Simulation summary

At the SevenNet-0 (machine-learned potential) level, Ba2TiTaO6 (space group P4/mmm) (+2.25% shear strain between [100] and [001]) shows a lowest optical-branch frequency at the BZ center (negative for an imaginary mode) of 87.84 cm⁻¹.
According to SevenNet-l3i5 (machine-learned potential), PtZnSi (space group P-62m) (at 3 GPa) has a cell volume per atom of 15 A^3/atom.
According to DFT-PBEsol, PbHfO$_3$ (space group No. 87) (+3% biaxial strain in the (001) plane) has an ε$_⊥$ (normal to the (001) plane) of -0.963 %.
According to DFT-PBEsol, a nanosheet of CoPd$_5$I$_2$ has a lattice constant a of 3.958 Å, a mean NN distance of 2.677 Å and a vertical distance between the top and bottom atoms of 7.288 Å.
At the DFT-PBEsol level, YInN$_2$ (space group No. 8) (+1.2% biaxial strain in the (010) plane) shows a distance from yttrium to the furthest atom in its first coordination sphere of 2.475 Å and an ε$_⊥$ (normal to the (010) plane) of -0.695 %.
According to DFT-PBE, h-ScN has a theoretical density of 3.621 g/cm3, a mean NN distance of 2.151 Å, a lattice constant a of 3.725 Å, a unit cell dimension c of 4.500 Å and an average distance from the Sc site to its 4 nearest neighbors of 2.175 Å. Measurements on ScN (Fm-3m) find a density of 4.2 g/cm³.
At the r2SCAN+D3(BJ)-ATM level, a nanosheet of GaSe (+3% uniaxial strain in its plane, at right angles to a shortest lattice vector) shows a conduction band minimum below the vacuum level of 3.8 eV.
At the DFT-PBEsol level, ScInN$_2$ (space group No. 164) shows a cell volume per atom of 12 A^3/atom.